We ran r2SCAN on GaAl3BSb5 (space group R3m) and found that its volume is 27.1 Å³/atom.

When ordered Lu2Te0.5S2.5 (space group Pm, #6) is calculated with PET-MAD-S 1.6 (machine-learned potential), the volume is 25.2 Å³/atom.

When GaAl3N2AsP (space group Cm, #8) is calculated with r2SCAN, the volume is 15.4 Å³/atom.

We ran r2SCAN on AuNi2 (space group I4/mmm) and found that its volume is 12.9 Å³/atom.

When MoPb2CaO6 (space group C2/m, #12) is calculated with MS-PBEl, the volume is 14.6 Å³/atom.

We ran r2SCAN on PbCs2Br2At2 (space group I4/mmm, #139) (under 1.5 GPa) and found that its volume is 45.4 Å³/atom.

When Al4InSb4As (space group Cm, #8) is calculated with r2SCAN, the volume is 29.0 Å³/atom.

We ran PBEsol on ScIrRhGa (space group I-4m2) and found that its volume is 14.7 Å³/atom.